First-principles data

formula	space group	theory	remark	d31 [pC/N]	d32 [pC/N]	d33 [pC/N]	d35 [pC/N]
CoMn2O4Si	Cm	r2SCAN+U and HSE06	signs depend on the cell's orientation	-3.9	-4.7	12.5	-4.5